Computed values

## CsTlZrBr6 [R3]
DFT (LDA) results
electron band mass: 1.30 m₀

## CsKMg₂SbAs [Imm2]
r²SCAN+SOC results
electron band mass: 0.18 m₀

## CaTlAlS₄ [Cmcm]
mTASK results
remark: doubtful
electron band mass: 0.40 m₀

## Ca₂CdO₃ [Immm]
mTASK results
electron band mass: 0.41 m₀

## SiAsS [P-1]
rVV10 results
electron band mass: 0.49 m₀

## Rb2K3AuO2Te [Pmm2]
r²SCAN+D4 results
remark: doubtful
electron band mass: 1.00 m₀

## IrTeCl [P3m1]
r²SCAN+rVV10 results
electron band mass: 0.89 m₀

## ZnSiN₂ [I-42d]
GLLB-SC results
electron band mass: 0.33 m₀

## InGa₃P₃Sb [R3m]
hybrid DFT (HSE06) results
electron band mass: 0.09 m₀

## Sr₂HgO₃ [R-3m]
SCAN+rVV10 results
remark: doubtful
electron band mass: 0.95 m₀

## NaAgO₂ [C2/c]
AM05 results
remark: doubtful
electron band mass: 1.42 m₀

## HfSi₂C₃ [P3m1]
rev-vdW-DF2 results
remark: doubtful
electron band mass: 0.68 m₀

## MgSb₂F₁₂ [P-1]
r²SCAN+D3(BJ) results
electron band mass: 0.79 m₀

## Ga₅NP₄ [R3m]
hybrid DFT (HSE06) results
electron band mass: 0.11 m₀

## Zn4Se3Te [Cm]
EV93 results
electron band mass: 0.15 m₀

## Al₄Se₃S [Cm]
r²SCAN+D4 results
remark: doubtful
electron band mass: 0.48 m₀